Computed values

r2SCAN+rVV10 run on amorphous phase of ZrSiO4, one H2O molecule, at one cell's bottleneck, in a ring of 4 Zr, 3 Si and 7 O atoms, centred 1.6 Å from the nearest atom of the undisturbed glass, closest contact H to O 1.71 Å, at the transition state (remark: a learned potential made the glass; for the intact gas, which may also react with the glass) finished: harmonic wavenumber of the guest with the glass held still (7th highest mode) = 360 cm-1, harmonic wavenumber of the guest with the glass held still (8th highest mode) = 220 cm-1
r2SCAN+rVV10 run on amorphous phase of GeS2, one Cl2 molecule, guest at the saddle point, in the migration bottleneck of one glass model, centred 2.29 Å from the nearest atom before gas insertion, tightest contact Cl to S 2.82 Å (remark: a learned potential made the glass; for the intact gas, which may also react with the glass) finished: harmonic wavenumber of the guest with the glass held still (highest mode) = 430 cm-1, harmonic wavenumber of the guest with the glass held still (2nd highest mode) = 200 cm-1, harmonic wavenumber of the guest with the glass held still (3rd highest mode) = 170 cm-1, harmonic wavenumber of the guest with the glass held still (4th highest mode) = 130 cm-1, harmonic wavenumber of the guest with the glass held still (5th highest mode) = 110 cm-1